Calculations on gas-phase negative ion formation via e⁻ + SO$_2$Br → SO$_2$ + Br⁻ with CCSD(T)//ωB97X-D3(BJ) (remark: not checked against measurements) yield a thermodynamic energy threshold E$_{thr}$ at 0 K of -3.36 eV.
Calculations on the gas-phase DEA channel GaH$_3$(AsH$_3$) + e⁻ → GaH$_3$⁻ + AsH$_3$ with PBE0-D3(BJ)//ωB97X-D3(BJ) (remark: not checked against measurements) yield a thermodynamic energy threshold E$_{thr}$ at 0 K of 0.07 eV.
Calculations on the dissociative attachment of a free electron to SnBr$_3$ (gas phase, products SnBr$_2$⁻ and Br) with r²SCAN-D4//ωB97X-D3(BJ) (remark: not checked against measurements) yield a thermodynamic energy threshold E$_{thr}$ at 0 K of -0.13 eV.
Calculations on the gas-phase dissociative electron attachment e⁻ + SbCl2(SH) → SbCl(SH)⁻ + Cl with ωB97M-V//ωB97X-D3(BJ) (remark: not checked against measurements) yield a thermodynamic energy threshold E$_{thr}$ at 0 K of 1.43 eV.
Calculations on dissociative ionization of gas-phase AlCl(AsH₃) by electron impact to give Al(AsH₃)⁺ + Cl + 2e⁻ with CCSD(T)//ωB97X-D3(BJ) (remark: not checked against measurements) yield a thermodynamic energy threshold E$_{thr}$ at 0 K of 10.46 eV.
Calculations on the gas-phase reaction e + WHCl → WCl + H⁺ + 2e with ωB97M-V//ωB97X-D3(BJ) (remark: not checked against measurements) yield a thermodynamic energy threshold E$_{thr}$ at 0 K of 16.48 eV.
With ωB97M-V//ωB97X-D3(BJ), we obtain for the gas-phase dissociative electron attachment e⁻ + MoO2Cl(NEt2) → MoOCl(NEt2) + O⁻ (remark: not checked against measurements; a ground state's spin is unsure) a thermodynamic energy threshold E$_{thr}$ at 0 K of 4.80 eV.
Calculations on the gas-phase dissociative electron attachment e⁻ + TiHF → TiH⁻ + F with ωB97M-V//ωB97X-D3(BJ) (remark: not checked against measurements) yield a thermodynamic energy threshold E$_{thr}$ at 0 K of 5.65 eV.
Calculations on dissociative electron capture by Sn(SiH$_3$)$_2$ in the gas phase giving Sn(SiH$_3$) + SiH$_3$⁻ with CCSD(T)//ωB97X-D3(BJ) (remark: not checked against measurements) yield a thermodynamic energy threshold E$_{thr}$ at 0 K of 0.82 eV.
Calculations on the gas-phase reaction e + SiHBrI$_2$ → SiBrI$_2$ + H⁺ + 2e with B2GP-PLYP-D3(BJ)//ωB97X-D3(BJ) (remark: not checked against measurements) yield a thermodynamic energy threshold E$_{thr}$ at 0 K of 17.05 eV.
Calculations on the gas-phase electron–SiH$_2$(NiPr$_2$) collision process yielding the SiH(NiPr$_2$)⁺ fragment ion, a neutral H atom and 2 free electrons with ωB97M-V//ωB97X-D3(BJ) (remark: not checked against measurements) yield a thermodynamic energy threshold E$_{thr}$ at 0 K of 9.77 eV.
Calculations on the gas-phase reaction e + GeH$_2$Br → GeHBr + H⁺ + 2e with B2GP-PLYP-D3(BJ)//ωB97X-D3(BJ) (remark: not checked against measurements) yield a thermodynamic energy threshold E$_{thr}$ at 0 K of 15.45 eV.
Calculations on the dissociative attachment of a free electron to WSF$_4$ (gas phase, products WSF$_3$⁻ and F) with ωB97M-V//ωB97X-D3(BJ) (remark: not checked against measurements) yield a thermodynamic energy threshold E$_{thr}$ at 0 K of 2.93 eV.
With ωB97M-V//ωB97X-D3(BJ), we obtain for the gas-phase dissociative electron attachment e⁻ + MoOCl(NEt2) → MoOCl⁻ + NEt2 (remark: not checked against measurements; a ground state's spin is unsure) a thermodynamic energy threshold E$_{thr}$ at 0 K of 1.81 eV.
With ωB97M-V//ωB97X-D3(BJ), we obtain for the polar dissociation of an isolated ZnF(NH$_2$) molecule to ZnF⁺ and NH$_2$⁻ by electron impact (remark: not checked against measurements) a thermodynamic energy threshold E$_{thr}$ at 0 K of 12.24 eV.
With r²SCAN-D4//ωB97X-D3(BJ), we obtain for the gas-phase dissociative ionization e⁻ + RuCpMe(CO)2 → RuMe(CO)2⁺ + Cp + 2 e⁻ (remark: not checked against measurements) a thermodynamic energy threshold E$_{thr}$ at 0 K of 11.27 eV.
With r²SCAN-D4//ωB97X-D3(BJ), we obtain for the gas-phase electron–PbOF collision process yielding the PbF⁺ fragment ion, a neutral O atom and 2 free electrons (remark: not checked against measurements) a thermodynamic energy threshold E$_{thr}$ at 0 K of 10.49 eV.
Calculations on the gas-phase dissociative ionization e⁻ + As(NCO)3 → As(NCO)2 + NCO⁺ + 2 e⁻ with PBE0-D3(BJ)//ωB97X-D3(BJ) (remark: not checked against measurements) yield a thermodynamic energy threshold E$_{thr}$ at 0 K of 14.96 eV.
Calculations on the dissociative attachment of a free electron to XeF$_4$ (gas phase, products XeF$_3$⁻ and F) with B2GP-PLYP-D3(BJ)//ωB97X-D3(BJ) (remark: not checked against measurements) yield a thermodynamic energy threshold E$_{thr}$ at 0 K of -2.03 eV.
With PBE0-D3(BJ)//ωB97X-D3(BJ), we obtain for the gas-phase dissociative ionization e⁻ + TaO(OMe)3 → Ta(OMe)3⁺ + O + 2 e⁻ (remark: not checked against measurements) a thermodynamic energy threshold E$_{thr}$ at 0 K of 13.44 eV.
With B2GP-PLYP-D3(BJ)//ωB97X-D3(BJ), we obtain for the gas-phase electron–CrOBr$_3$ collision process yielding the CrBr$_3$⁺ fragment ion, a neutral O atom and 2 free electrons (remark: not checked against measurements; spin-contaminated; a ground state's spin is unsure) a thermodynamic energy threshold E$_{thr}$ at 0 K of 14.14 eV.
With ωB97M-V//ωB97X-D3(BJ), we obtain for the gas-phase dissociative ionization e⁻ + Zn(allyl)2 → Zn(allyl)⁺ + allyl + 2 e⁻ (remark: not checked against measurements) a thermodynamic energy threshold E$_{thr}$ at 0 K of 9.36 eV.
With B2GP-PLYP-D3(BJ)//ωB97X-D3(BJ), we obtain for the polar dissociation of gaseous NSi$_2$H$_6$ under electron impact (positive ion: rearranged SiH$_3$N⁺, negative ion: SiH$_3$⁻) (parent molecule: disilylaminyl radical) (remark: not checked against measurements) a thermodynamic energy threshold E$_{thr}$ at 0 K of 9.76 eV.
With ωB97M-V//ωB97X-D3(BJ), we obtain for the dissociative attachment of a free electron to MoO$_2$F$_2$ (gas phase, products MoO$_2$F⁻ and F) (remark: not checked against measurements) a thermodynamic energy threshold E$_{thr}$ at 0 K of 3.22 eV.